TiHfGe2C4 in P3m1, #156 by AM05 (remark: doubtful) => electron effective mass 0.48 m_e
Cd5SSeTe3 in R3m, #160 by r2SCAN+D3(BJ)-ATM => electron effective mass 0.10 m_e
CdRbAsBr3Cl3 in P1, #1 by DFT (PBEsol) => electron effective mass 1.25 m_e
H2InI5 in P1, #1 by r2SCAN+D3(BJ) (remark: doubtful) => electron effective mass 4.22 m_e
AlGa5Sb6 in R3, #146 by DFT (r2SCAN) => electron effective mass 0.05 m_e
PbCs2Cl3I in I4mm, #107 by DFT (PBEsol) => electron effective mass 0.32 m_e
AgRbTe in P-6m2, #187 by DFT (r2SCAN) => electron effective mass 0.10 m_e
PbGe2Si3N8 in R-3m, #166 by GLLB-SC => electron effective mass 0.30 m_e